Calculated properties

clean W(110), reaction Hf(NMe2)4 → Hf(NMe2)3* + NMe2* (Hf(NMe2)4 = tetrakis(dimethylamido)hafnium) at a full inhibitor layer of 3-hexyne (bound by hexyne → C6H9* + ½ H2; 3.4 per nm²), A = 1.48 nm², P = 10 Pa; transition-state theory on optB88-vdW//r2SCAN+rVV10 (remark: not checked against measurements; from a constrained structure, not a true saddle; the final products' energy is unknown; with estimated vibrations); log10 of the net rate per site in s⁻¹ at 150 °C, ignoring competing reactions -41.6; log10 of the net rate per site in s⁻¹ at 250 °C, ignoring competing reactions -35.0; log10 of the net rate per site in s⁻¹ at 350 °C, ignoring competing reactions -30.5
one Cs atom on a perfect, vacancy-free 1H-MoSe₂ ML sheet (freestanding), landing site, 81 atoms in the sheet supercell; HSE06+rVV10 on r2SCAN+rVV10 geometries (remark: the spin state depends on the k-mesh); highest occupied level relative to vacuum on the atom side -3.02 eV; ε_LUMO relative to E_vac on the atom's side -2.72 eV
the reaction CH3CH2CH3* → CH3CH2CH2* + H* on Mo(111); harmonic transition-state theory on RPBE//rev-vdW-DF2; base-10 logarithm of the per-site reverse rate constant in s⁻¹ at 300 °C and unit coverages 5.8; log10 of the reactive uptake coefficient per gas-surface collision at T = 300 °C -10.4
pristine (100) surface of TiN, RuO4 adsorbed on a full inhibitor layer of butylamine (bound by BuNH2 → C4H10N* + ½ H2; 5.6 per nm²), 1.78 nm² of surface per supercell; r2SCAN+rVV10; closest O···H contact, O of the molecule to H of an inhibitor 1.97 Å; shortest distance from the molecule's O to the surface's Ti 1.82 Å; z-position of the precursor Ru relative to the top heavy atom of the undisturbed layer -2.8 Å; Bader charge of the adsorbate -1.41 e
sinoite (disilicon dinitride oxide), vanadium substitutional on Si, Δμi = 0 for all elements, relative to the elemental phases; r2SCAN with HSE06 band edges (remark: not checked against measurements); formation energy for EF in the middle of the band gap 1.82 eV; preferred defect charge q with the electron chemical potential at mid-gap 0.00 e
the gas-phase ion-pair formation e⁻ + PO2I → POI⁺ + O⁻ + e⁻; ωB97M-V//ωB97X-D3(BJ) (remark: not checked against measurements); thermochemical threshold at 0 K 13.04 eV
gas-phase DI channel e⁻ + GaH₂ → 2e⁻ + GaH⁺ + H; r2SCAN-D4//ωB97X-D3(BJ) (remark: not checked against measurements); thermochemical threshold at 0 K 10.19 eV
reaction Ir(EtCp)(chd)* + O* → Ir(cyclo[C(CHCH3)CHCHCHCH])(chd)* + OH* on Ir(211), chd: 1,3-cyclohexadiene; RPBE//rev-vdW-DF2 (remark: this method puts whole depositions too far uphill); energy change of the surface reaction, each species adsorbed on its own -0.82 eV
α-cristobalite SiO₂(101) surface with a single-silanol density of 4.9 nm⁻², reaction O-AlMe(OiPr)* + H → O-Al(OiPr)(CH2)* + H2 (hydrogen abstraction by a radical; following O-H* + AlMe2(OiPr) → O-AlMe(OiPr)* + CH4; the grafted Al is bonded to one O and one OH of the surface), slab model with a 1.63 nm² lateral cell; transition-state theory on HSE06-D3(BJ)//r2SCAN+rVV10 (remark: not checked against measurements); base-10 logarithm of the per-site rate (s⁻¹, per free site) of barrier crossing from the gas at 1 Torr and 100 °C 2.2; base-10 logarithm of the per-site rate (s⁻¹, per free site) of barrier crossing from the gas at 1 Torr and 200 °C 2.7; base-10 logarithm of the per-site rate (s⁻¹, per free site) of barrier crossing from the gas at 1 Torr and 300 °C 3.0; base-10 logarithm of the per-site rate (s⁻¹, per free site) of barrier crossing from the gas at 1 Torr and 400 °C 3.3
monoclinic (P21/c) ZrO2 with Ca on 3.12% of the cation sites, compensating vacancies on 1.56% of the O sites and uncompensated vacancies on 1.56% of the O sites, stress-free, one quasi-random Zr31CaO62 cell; PBEsol (remark: not checked against measurements); orientationally averaged static dielectric constant, clamped cell 20.6; mean electronic dielectric constant 5.46; lowest principal low-frequency permittivity at constant strain, electronic plus ionic 17.1; ε2^S (static, ε1^S ≤ ε2^S ≤ ε3^S, principal values) 21.5; highest principal component of the static clamped-strain permittivity 23.2
surface step Rh(CH₂CHCH₂)* + O* → Rh(CH₂CHCH)* + OH* on the (211) face of rhodium; r2SCAN+rVV10//rev-vdW-DF2 (remark: this method puts whole depositions too far uphill; the slab's lower magnetic state isn't used); energy change of the surface reaction, each species adsorbed on its own -0.22 eV
La₂PBr₂ (space group P-3m1), r2SCAN-relaxed structure; r2SCAN + Boltzmann transport with a constant mean free path (remark: not checked against measurements; without dispersion, so weakly bound layers or chains may lie too far apart); three-axis-averaged transverse orbital Δρ/ρ(0) at Bℓ = 100 T nm (ℓ the mean free path) 0.43 %; three-axis-averaged transverse orbital Δρ/ρ(0) at Bℓ = 1000 T nm (ℓ the mean free path) 30 %; longitudinal Lorentz-force magnetoresistance Δρ/ρ0 (three-axis mean, B × mean free path = 100 T nm) 0.15 %; longitudinal Lorentz-force magnetoresistance Δρ/ρ0 (three-axis mean, B × mean free path = 1000 T nm) 12 %
polar Pca2₁ Hf₀.₅Zr₀.₅O₂ containing Y on 6.25% of cation sites together with compensating O-site vacancies on 1.56% of O sites, (111) film, +2% biaxial strain, Hf₁₅Zr₁₅Y₂O₆₃ SQS cell, homogeneous polarization switching with polar and spacer layers interchanged; r2SCAN (remark: not checked against measurements); activation barrier for ferroelectric switching 26.5 meV per formula unit; total energy change on polarization reversal with the dopant configuration frozen 7.4 meV per formula unit; spontaneous polarisation along c, taken as half the switched charge 40.4 μC/cm2
gas-phase reaction Lu(OMe)3 → LuH(OMe)2 + HCHO; PBE0-D3(BJ); magnitude of the imaginary frequency at the transition state 260 cm⁻¹; r‡(C···H), breaking 2.690 Å; r‡(Lu···O), breaking 2.315 Å; RTS(Lu-H) for bond formation 2.001 Å
unimolecular decomposition of TaCl₄Br(g) to TaCl₃Br(g) and Cl(g); B2GP-PLYP-D3(BJ)//ωB97X-D3(BJ) (remark: not checked against measurements); ΔE_diss(0 K) 3.71 eV
borophosphosilicate glass (BPSG) with 3 B and 2 P atoms per 14 Si atoms (Si₂₈B₆P₄O₇₅ cell), reaction P=O + HF → P(F)-OH of one molecule with one P=O bond, attack on P with 4 O ligands, at one double bond of length 1.45 Å selected for a low TS, its O attached to 1 P; PBE0-D3(BJ) on r2SCAN+rVV10 geometries (remark: not checked against measurements; the glass is a bond-switching model); energy of the pre-reaction complex relative to the gas-phase molecule and the bare glass -0.55 eV
α-aluminum(III) oxide, Hᵢ–Oᵢ complex, charge +1, atom: O with 1 H at 1.05 Å, 4 Al at 1.91 to 2.29 Å and 1 O at 2.39 Å, 1.1 Å from the defect; r2SCAN ΔSCF (remark: such values missed their lab check); O 1s core-level shift (CLS) referenced to the ideal bulk crystal 1.91 eV; O 1s initial-state CLS vs. defect-free bulk 1.91 eV; final-state contribution to the O 1s core-level shift relative to the perfect crystal 0.00 eV
a bilayer of α-In2Se3-type Ga2S3 (fourfold side down) in AbBcA BaAcB stacking, sites lettered from the bottom, anions in capitals; r2SCAN+rVV10 (remark: not checked against measurements); electrostatic potential jump from the vacuum below to the vacuum above -3138.1 mV; electron transfer from the bottom layer to the top layer -1.65 ×10¹² cm⁻²
cubic diamond (carbon), point defect Sn_{C}; HSE06; highest stable charge state 1 e; lowest value of q among the stable charge states 0.00 e
a free-standing (100) film of 2 cation layers cut from cubic (Fm-3m) ZrO2, bare, held to its symmetry; HSE06 on r2SCAN+rVV10 geometries (remark: not checked against measurements; keeps its phase only while its symmetry is held; the k-mesh can miss a band edge); ionisation energy I (mean of top and bottom faces) 8.02 eV; electron affinity χ (two-surface average) 5.65 eV; calculated energy band gap (counting any surface states) 2.36 eV
tetragonal (P42/nmc) HfO₂:La with La at a cation-site fraction of 6.25% and compensating V_O at an O-site fraction of 1.56%, lattice-matched to the polar phase's (111) plane under +2% biaxial strain, own minimum-energy orientation, cation disorder from a single Hf₃₀La₂O₆₃ SQS; r2SCAN+rVV10 (remark: not checked against measurements; the tetragonal cell is distorted, and is tetragonal only on average); shortest pseudocubic lattice parameter 5.122 Å; middle pseudocubic lattice parameter 5.140 Å; max(apc, bpc, cpc) 5.219 Å
(2×1) reconstruction of clean Ge(001), band of the rock of SiH3 bonded to Si (2 modes per cell) at the reacting site after the step Si2H6(g) → Si2H5* + H* (at neighbouring atoms of two dimers in one row (bare Ge and bare Ge)), computational cell 2.6 nm² in area; PBEsol (remark: not checked against measurements; the product may have lower forms); per-cell infrared absorption intensity for light polarized normal to the surface 4.6 km/mol
amorphous phase of InGaZnO₄ (3 K/ps quench), In atom (bonded to 6 O; 3.89 Å from the defect) at interstitial H (charge -1; as H on metal; nearest metals Zn at 1.5 Å, Ga at 2.5 Å, Ga at 2.7 Å, In at 2.9 Å and Ga at 3.0 Å); HSE06 on r2SCAN geometries (remark: such values missed their lab check, which had only other elements; a learned potential made the glass; usually not the lowest form at this charge; includes a lasting rearrangement of the glass); ¹¹⁵In nuclear quadrupole coupling constant (C_Q) 218 MHz
AlH(CH₃)₂ adsorbate on the Al/Ni-terminated NiAl(110) facet; RPBE//rev-vdW-DF2 (remark: the same calculation in rev-vdW-DF2 missed its lab check on binding energies); harmonic free energy of adsorption at 10 Pa and 200 °C 0.22 eV; harmonic free energy of adsorption at 10 Pa and 300 °C 0.48 eV; harmonic free energy of adsorption at 10 Pa and 400 °C 0.73 eV